- rhombohedral AlGeSe (R3̄m, #166), lattice fixed to that of AlGeTe: r2SCAN+D3(BJ) calculated energy gap 0.84 eV
- hexagonal lithium calcium phosphide LiCaP (P6₃/mmc, #194): M11-L effective mass of electrons 0.61 m_0
- orthorhombic rubidium sodium silver oxide RbNa₂AgO₂ (Pnnm, #58): DFT-HSE06 calculated density 3.910 g cm⁻³, mean distance to the closest neighbouring atom 2.265 Å, unit-cell parameter a 5.637 Å, b lattice parameter 10.24 Å, unit cell dimension c 3.991 Å, avg. NN distance at the Ag site (2 neighbors) 2.022 Å
- rhombohedral zinc aluminum hafnium oxide ZnAl₂HfO₆ (R3, #146): HLE17 effective mass of electrons 0.63 m_0
- orthorhombic Cd₂Zn₃S₂Se₃ (Imm2, #44), uniaxial strain ε = -0.75% along [010]: DFT-r2SCAN lowest Γ-point phonon frequency excluding acoustic modes (imaginary reported as negative) 33.85 cm⁻¹, relative permittivity εr (electronic contribution, averaged over directions) 6.130, long-wavelength refractive index n∞ averaged over polarisation directions 2.476
- cubic La₃CoSn intermetallic (Pm3̄m, #221), (111) in-plane biaxial strain of +0.8%: PBEsol+DMFT calculated energy gap 0.00 eV
- CsKRb2Mg4P4 (I4mm), +1% biaxial strain in the (100) plane: DFT-PBEsol strain energy 0.992 meV atom⁻¹, mean biaxial stress (tension positive) 0.586 GPa
- trigonal aluminum lead oxide AlPbO₃ (P3̄1m, #162), uniaxial strain ε = +0.5% along [112̄0]: HSE12 calculated Eg^dir 1.799 eV